Calculated properties

Crystal & Space group & Method & Result \\
\hline
monoclinic AlKP$_2$S$_7$ & C2 & r2SCAN shifted to the HSE06 gap & index of refraction at 589 nm almost perpendicular to the ab-plane 2.16; index of refraction for b-polarized light (589 nm) 2.28; real part of the refractive index at 589 nm with the electric field 4° off the a axis 2.34 \\
RaVSe3 & Cmc21 & r2SCAN+rVV10 shifted to the HSE06 gap & refractive index n$_a$ at 589 nm 3.02; index of refraction for b-polarized light (589 nm) 3.10; n (E ∥ c, λ = 589 nm) 2.86 \\
triclinic NaZn(OH)$_3$·3H$_2$O & P$\bar{1}$ & r2SCAN+rVV10 shifted to the HSE06 gap & real part of the refractive index at 589 nm with the electric field 32° off the a axis 1.50; refractive index at 589 nm at 47° to the c axis 1.52; refractive index n at 36° from [010] (λ = 589 nm) 1.53 \\
beta-TeI & C2/m & r2SCAN shifted to the HSE06 gap+SOC & refractive index at 589 nm at 4° to the c axis 3.87; index of refraction for b-polarized light (589 nm) 4.53; n(589 nm) nearly ⊥ bc 5.33 \\
Cs2Cd2Po2S & C2/m & r2SCAN+rVV10 shifted to the HSE06 gap & refractive index at 589 nm at 24° to the c axis 2.79; real part of the refractive index at 589 nm with the electric field 56° off the a axis 2.84; index of refraction for b-polarized light (589 nm) 3.13 \\
monoclinic ThTe$_2$O$_6$ & P2$_1$/c & r2SCAN shifted to the HSE06 gap & refractive index n for 589 nm light polarised normal to (001) 2.00; index of refraction for b-polarized light (589 nm) 2.07; refractive index n$_a$ at 589 nm 2.09 \\
C16H18O4 & P21/c & r2SCAN+rVV10 shifted to the HSE06 gap & refractive index at 589 nm at 14° to the c axis 1.67; index of refraction for b-polarized light (589 nm) 1.72; real part of the refractive index at 589 nm with the electric field 21° off the a axis 1.93 \\
Na2CoP2O7 & P42/mnm & r2SCAN+U shifted to the HSE06 gap & RI at 589 nm (polarization ⊥ c) 1.59; n (E ∥ c, λ = 589 nm) 1.58 \\
orthorhombic PdCsH & Cmcm & r2SCAN+rVV10 shifted to the HSE06 gap & refractive index n$_a$ at 589 nm 2.39; index of refraction for b-polarized light (589 nm) 2.38; n (E ∥ c, λ = 589 nm) 3.04 \\
monoclinic NpRb$_2$O$_2$Br$_4$ & C2/m & r2SCAN+rVV10 shifted to the HSE06 gap & real part of the refractive index at 589 nm with the electric field 40° off the a axis 1.76; refractive index at 589 nm at 47° to the c axis 1.89; index of refraction for b-polarized light (589 nm) 1.93 \\
rhombohedral Pu$_3$AlRb$_2$O$_{12}$ & R$\bar{3}$m & r2SCAN shifted to the HSE06 gap & RI at 589 nm (polarization ⊥ c) 2.54; n (E ∥ c, λ = 589 nm) 2.22 \\
Rb2Y2Te3S & P3m1 & r2SCAN shifted to the HSE06 gap+SOC & RI at 589 nm (polarization ⊥ c) 2.79; n (E ∥ c, λ = 589 nm) 2.53 \\